Computed values

RPBE//rev-vdW-DF2 run on SiHOH* dissociation into OH* and SiH* on Ru(0001) (remark: not checked against measurements; a bond is so stretched that an adsorbate may be little more than its pieces) finished: reaction energy relative to isolated adsorbed species, without coadsorbate interactions = 1.09 eV
PBE0-D3(BJ)//ωB97X-D3(BJ) run on the gas-phase dissociative ionization e⁻ + CrO2Cl → CrOCl⁺ + O + 2 e⁻ (remark: not checked against measurements; the double hybrid and the other functionals disagree; a ground state's spin is unsure) finished: 0 K thermochemical threshold energy = 13.48 eV
HSE06 run on α-quartz silica, P substituting for O, μ_tot(q = +4) = 1 μB, μ_tot(q = +3) = 0 μB, q = +4 in a metastable atomic configuration (remark: it has rearranged away from the named sites; one charge is never the lowest (negative U); an unsure charge correction; such energies were too low in their lab check) finished: vertical transition energy for radiative electron capture, initial charge state +4 = 4.39 eV, vertical valence-band-to-defect transition energy, initial charge +4 = 3.43 eV
LAK on r2SCAN geometries run on a-InGaZnO4 (cooling rate 3 K/ps), O atom (bonded to 2 In and 2 Ga; 3.10 Å from the defect) at an O vacancy (charge +2; the missing O was bonded to 3 In; nearest metals In at 2.3 Å, In at 2.6 Å, In at 2.7 Å, Ga at 2.8 Å and Ga at 3.1 Å) (remark: such values missed their lab check; a learned potential made the glass) finished: ¹⁷O quadrupole coupling constant (C_Q) = -1.97 MHz